SiO2 on Si(001) (model 4), Si atom (bonded to 4 O at 1.60 to 1.63 Å; 3.0 Å from the defect's centre; 5.7 Å into the amorphous SiO2 from the interface) at a Si dangling bond (backed by three O) (charge 0; spin moment 1 μB; 3.3 Å into the amorphous SiO2 from the interface) in a stack | DFT-HSE06 (remark: one small model of the interface) | ground-state IAO charge of Si: 1.84 e